Calculated properties

When Rb₂TiF₄Cl₂ (C2/m, No. 12) is calculated with HSE06, the mean distance from Rb to its 4 nearest neighbours is 2.968 Å.